Calculated properties

Task: estimate the hybrid DFT (HSE06) result for KAlPo$_2$ in I4/mcm.
Answer: calculated smallest direct band-gap energy E$_g$,dir 2.02 eV, calculated band gap including spin-orbit coupling 1.25 eV and calculated direct band gap with SOC 1.52 eV

Task: estimate the r2SCAN+rVV10 result for thallium carbodiimide in P$\bar{1}$.
Answer: density of states effective mass of holes 1.6 m0, N$_v$ at room temperature 4.9e+19 cm^-3 and energy offset between the first and second valence bands 0.15 eV

Q: What does r2SCAN+rVV10 shifted to the HSE06 gap give for Na$_4$GaBr$_5$ in C2/m?
A: The long-wavelength limit of the optical refractive index n$_∞$ is 1.85, the ε$_∞$ is 3.41, the n at 589 nm is 1.90, the Δn (long-wavelength limit) is 0.015, the Δn(589 nm) is 0.017 and the Abbe number V$_d$ is 21.

Q: What does DFT (r2SCAN) give for K2PbP4O12 in I-4?
A: The 3p orbital population per K atom (occupied states) is 6.0, the VBM-referenced center of mass of the occupied K 3p partial DOS is -11.39 eV, the 6s orbital population per Pb atom (occupied states) is 1.9, the VBM-referenced center of mass of the occupied Pb 6s partial DOS is -4.50 eV, the 6p orbital population per Pb atom (occupied states) is 0.8 and the VBM-referenced center of mass of the occupied Pb 6p partial DOS is -4.10 eV.

Task: estimate the DFT (r2SCAN) result for La$_2$CuGa in Pmmn.
Answer: product of resistivity and electron mean free path along the least favourable axis 32.9 ×10⁻¹⁶ Ω m²

Task: estimate the DFT (r2SCAN) result for HfPdPtAl in F-43m.
Answer: g(E$_F$) 0.49 per eV per atom

Task: estimate the DFT (r2SCAN) result for Y$_4$CSe$_3$ in Cmmm.
Answer: average volume per atom 22.2 Å³/atom

Task: estimate the DFT (r2SCAN) result for Ca$_2$MnIr$_3$Ge$_4$ in P$\bar{4}$m2.
Answer: calcium electric field gradient (V$_{zz}$) 1.26 ×10²¹ V/m², (V$_{xx}$ − V$_{yy}$)/V$_{zz}$ at the Ca site 0.00, abs(C$_Q$) for Ca 1.24 MHz, highest Ca NQR frequency 0.266 MHz, manganese electric field gradient (V$_{zz}$) 2.42 ×10²¹ V/m² and (V$_{xx}$ − V$_{yy}$)/V$_{zz}$ at the Mn site 0.18